Simulation summary

With r²SCAN+U, we obtain for Co₃Cu₂O₅ in Pc, No. 7 a turn angle per unit length of the magnetic spiral of 447 ° per nm and a canting angle from collinear alignment of the spin spiral's closest spins that rotate relative to each other of 58 degrees.
With r²SCAN, we obtain for AgCuC in R3, No. 146 a magnetization M of 0.00 μB/atom.